Calculated properties

NaNi2Si2 [I4/mmm] by r²SCAN => shear modulus of elasticity 38.6 GPa, modulus of elasticity 103 GPa
La3Fe2Sb6 [P2/c] by r²SCAN => net magnetization 0.00 μB/atom
triclinic SrPd5Pt3TlSi8 [P1, No. 1] by r²SCAN => E_f -0.61 eV per atom
CdZn4Te5 [P3m1] by r²SCAN+rVV10 => shear modulus of elasticity 21 GPa, modulus of elasticity 56 GPa